With HSE06 on r2SCAN geometries, we obtain for an O atom (neighbours Ga at 1.85 Å (which has 4 O), In at 2.08 Å (3 O), In at 2.26 Å (6 O); 3.91 Å from the defect) at an O vacancy holding one H (charge -1; as H on metal; the missing O was bonded to 1 In and 3 Zn; nearest metals Zn at 1.7 Å, Zn at 1.9 Å, Zn at 2.6 Å, In at 3.1 Å and Ga at 3.3 Å) in amorphous InGaZnO4 (remark: such values missed their lab check; a learned potential made the glass; metals trap two of the electrons, and in HSE06 such forms are almost never as stable as charge +1) a ¹⁷O C_Q of -3.24 MHz and an EFG asymmetry parameter η of 0.77.